Calculated properties

crystal  symmetry  case  theory  remark  result
Hg2SnSiP4  I-4  -  r2SCANh  -  calculated electronic band gap 1.29 eV
Sr2Ga  C2/m  (401) surface  r2SCAN+rVV10  -  vacuum work function 2.59 eV
AcOF  F-43m  -  TASK  -  calculated difference between the minimum direct gap and the fundamental gap with the TASK functional 0.20 eV
CaZn2O3  Cmc21  (310) surface  r²SCAN  -  surface energy per unit area 1.04 J m-2
Zn2SnGeP4  I-4  -  HSE06  -  lattice contribution to the thermal conductivity at 300 K, maximum over all directions (Boltzmann transport, HSE06) 33.08 W/(m·K)
SrGaGe  P63/mmc  (10-13) surface  r²SCAN  -  vacuum work function 3.40 eV
Zn5OS4  I-4m2  temperature: 300  HSE06  -  BTE-predicted c-direction phonon thermal conductivity κph at 300 K in HSE06 12.58 W/(m·K)
Mg3HgTe4  P-43m  -  r2SCAN, harmonic  -  r2SCAN frequency of the lowest optical mode at Γ (negative values denote imaginary frequencies) 33 cm⁻¹; frequency of the top phonon branch at Γ at the r2SCAN level, ignoring LO-TO splitting 266 cm⁻¹; lowest r2SCAN vibrational frequency among modes that double the unit cell (negative for an imaginary mode) 25 cm⁻¹; softest unstable phonon frequency calculated with the r2SCAN functional (negative, or 0 if there is none) 0 cm⁻¹; highest r2SCAN phonon frequency 281 cm⁻¹; mode-averaged phonon frequency ω_avg from the r2SCAN meta-GGA 139 cm⁻¹
IrSb6O12  R-3  -  r²SCAN  -  G 14 GPa; Young's modulus E 35 GPa
Al2CS  I-42d  -  r2SCAN+rVV10  -  mass density 2.69 g/cm³; E_compound − E_competing phases -22 meV per atom; atomisation energy per atom 5.30 eV atom⁻¹
CrTiSbO6  P42nm  temperature: 300, mass of: Sb, mass: 50.0  Boltzmann equation in r2SCAN+U, with Sb's mass set to 50  without scattering by spins  κ_lat,b(300 K) from r²SCAN+U BTE calculations with the mass of one atomic species changed 23.73 W/(m·K); phonon thermal conductivity in the c direction at 300 K from the BTE with r2SCAN+U force constants and an artificial mass for one element 30.47 W/(m·K)
Y5Pd2In4  Pbam  -  r²SCAN  -  calculated electronic band gap 0.00 eV